Calculated properties

crystal	symmetry	theory	E_f [eV atom⁻¹]
RbNa2As	Fm-3m	PBEsol	-0.3